Calculated properties

(110) surface of silicon with every outermost atom terminated by a single hydrogen atom, etch step (*Si)SiH3 + H(g) → *Si• + SiH4(g) (H• breaking the last Si-Si back bond; once the site has reacted with 2 H2), simulation cell of 1.25 nm²; r2SCAN+rVV10 (remark: may include the relief of strain in an etched pit); zero-point energy correction to the reaction energy from separated reactants to separated products: 0.13 eV